Q: What does r2SCAN give for ordered Ge<sub>0.8</sub>Sn<sub>0.2</sub> (Imm2)?
A: The mean density of states in a window of roughly ±0.4 eV centred on E<sub>F</sub> is 0.035 states/eV per atom and the highest phonon frequency at q = 0 for the cell used in the calculation is 280.6 1/cm.

Q: What does PBEsol give for Cu substituting for Fe (next to 8 Co) in Fe5Co4Ni (P4/mmm) (10% Cu)?
A: The mean density of states in a window of roughly ±0.4 eV centred on E<sub>F</sub> is 0.843 states/eV per atom, the spin polarization P close to the Fermi level is -57.01 %, the total magnetic moment per cell is 38.73 μB and the maximum local spin moment is 2.688 μB.